Computed values

Crystal; Method; Remark; Result
Tl(0001) bonded to rock salt-structured ZrC(110); r2SCAN+rVV10; -; spacing 2.36 Å
Ir(111) bonded to scheelite-structured HfGeO4(112); r2SCAN+rVV10 with HSE06 band edges; -; electron barrier 2.96 eV
CuAlS2(110)/Si3Ge(112) [diamond structure (110)] stack; r2SCAN+rVV10; not checked against measurements; "valence offset (film less substrate) -0.91 eV; conduction offset (film less substrate) 0.88 eV"
BeTe(100)/CuBr(100) stack, fit 2; HSE06 hybrid DFT; not checked against measurements; "valence offset (film less substrate) 0.16 eV; conduction offset (film less substrate) 0.36 eV"
PtAl(110)/CuAu3(110) interface; r2SCAN+rVV10; -; "work of separation 3.17 J/m²; shortest distance across 2.48 Å; contact potential 0.03 eV"
monolayer GaSe on Ti(10-10); r2SCAN+rVV10 with HSE06 band edges; "the sheet didn't stay whole; this method failed a lab check: a barrier's change between two contacts, against spectra"; "electron barrier 1.932 eV; hole barrier 1.056 eV"
TiSi2 deposited on β-Ga2O3(-201); r2SCAN meta-GGA; -; interface energy -1.26 J/m²
NiS(11-20)/Li3NbO4(110) contact; r2SCAN+rVV10 with HSE06 band edges; this method failed a lab check: a barrier's change between two metals on one substrate; "electron barrier 2.25 eV; hole barrier 3.23 eV"
Cu/amorphous HfO2 gate stack; r2SCAN meta-GGA; a learned potential made the glass; "work function of the parted electrode 4.281 eV; unrelaxed work of separation 1.298 J/m²"
Pbam Ru5Si3(010) on Fm-3m CaF2(110); r2SCAN+rVV10; -; "shortest distance across 2.24 Å; interface dipole 1.74 eV"
WS2(0001)/SrMg2N2(0001) stack; r2SCAN+rVV10 with HSE06 band edges; -; "valence offset (film less substrate) -0.58 eV; conduction offset (film less substrate) -2.02 eV"
Co2Si(001)/Bi2MgO6(101) interface; r2SCAN+rVV10; this method failed a lab check: work of separation; work of separation 4.32 J/m²
hexagonal La(0001)/Ba2ZnO3(001) interface; r2SCAN+rVV10; this method failed a lab check: work of separation; work of separation 1.19 J/m²
AlN(10-10)/hexagonal Co(10-11) interface; r2SCAN+rVV10; "an idealized interface; this method failed its lab check"; "inverse interface capacitance with frozen ions -1.4 m²/F; added equivalent oxide thickness with frozen ions -0.5 Å"
Co2Al9(011)/CaCrO4(110) interface; r2SCAN+rVV10; this method failed a lab check: work of separation; work of separation 1.87 J/m²
Pd(111) bonded to pseudobrookite-structured Ta3N5(011); r2SCAN+rVV10; this method failed its lab check; "work of separation 1.92 J/m²; work of adhesion (at most twice the metal's surface energy) 1.92 J/m²; contact angle 89 degrees"